A Ga atom (bonded to 5 O; 3.53 Å from the defect) at an O vacancy holding one H (charge -1; as H on metal; the missing O was bonded to 1 Ga and 3 Zn; nearest metals Zn at 2.0 Å, Ga at 2.0 Å, In at 2.1 Å, Zn at 2.8 Å and Ga at 2.9 Å) in a-InGaZnO₄ (cooling rate 3 K/ps) was studied in HSE06 on r2SCAN geometries (remark: such values missed their lab check; a learned potential made the glass; metals trap two of the electrons, and in HSE06 such forms are almost never as stable as charge +1), where its ⁷¹Ga quadrupole coupling constant (C_Q) equals -20.5 MHz.

Within r²SCAN, a Ga atom (bonded to 4 O; 3.81 Å from the defect) at an O vacancy holding one H (charge +1; as H on metal; the missing O was bonded to 3 Ga; nearest metals Ga at 1.8 Å, Ga at 1.8 Å, Ga at 2.6 Å, Ga at 3.1 Å and Ga at 3.4 Å) in amorphous Ga2O3 (remark: such values missed their lab check; a learned potential made the glass) is found to have a ⁷¹Ga quadrupole coupling constant (C_Q) of -14.2 MHz and a η (EFG) of 0.69.